DFT results

At the RPA on r2SCAN's orbitals level, an extra Ag atom in silicon-rich hydrogenated amorphous silicon nitride (SiN:H) with 13% H (charge +1, mean over cells) (remark: not checked against measurements; the glass is a bond-switching model; a lower path may be missing; from 1 of 2 cells) shows a change from r2SCAN in the barrier to migrate 10 Å from the lowest site of -0.02 eV.